According to rev-vdW-DF2, Hf(cyclo[CCHCHCHCH])Cl adsorbed on Hf/N-terminated HfN(100) has a shortest adsorbate-to-substrate Hf–N bond distance of 2.12 Å, a shortest adsorbate-surface Hf-Hf bond length of 3.15 Å, a shortest adsorbate-to-substrate C–Hf bond distance of 2.27 Å, a shortest adsorbate-to-substrate Cl–Hf bond distance of 2.67 Å, a longest hafnium-carbon bond length in the adsorbate of 2.58 Å and a longest C-C bond length in the adsorbate of 1.45 Å.